Simulation summary

Formula, System, Functional, Remark, Result
Co solute at the Σ5(310)[001] STGB in fcc Ir, "solute at the Ir site with the most free volume, 1 atom per 0.94 nm²", r2SCAN, this method missed its lab check, "solute segregation energy, referenced to a substitutional site in bulk Ir (negative values favour segregation) 0.06 eV"
fluorine at the coincidence-lattice interface of iridium (111) with the nitrogen-terminated (111) face of TiN, "on the most strongly compressed Ir site, 1.02 nm²/solute, 16:13 matched surface cells, rotated 13.9°, TiN strained by 0.8%/0.8%", r2SCAN, "not checked against measurements; an idealized interface, with no sites tried inside the TiN", "solute segregation energy, referenced to a substitutional site in bulk Ir (negative values favour segregation) -0.92 eV"
F segregant at the O-terminated Ir(111)/SiO2(0001) coincidence interface (SiO2 as α-quartz), "one solute per 0.83 nm² of interface, lattice-matched at 13:4 surface cells with a 13.9° twist, mismatch strain of -0.4% and -0.4% taken up by SiO2", r2SCAN, "not checked against measurements; an idealized interface, with no sites tried inside the SiO2; the partner has distorted; a lower, rearranged form isn't counted", "E_seg at the most favorable segregation site, relative to a substitutional site in bulk Ir (negative if bound) -3.94 eV"